Calculated properties

formula & symmetry & case & method & work function φ [eV] \\
\hline
TiNiAg(110) surface & I4mm, no. 107 & 13.4 Å thick film & LDA & 4.7 \\
Ti3Au4Al(100) surface & I4/mmm, no. 139 & 4.4 Å thick film & PBEsol & 4.4 \\
LaZrTe3(001) surface & C2/m, no. 12 & 9.4 Å thick film & HSE06 & 4.5 \\
V2GaC(11-20) surface & P63/mmc, no. 194 & 7.3 Å thick film & HSE06 & 3.7 \\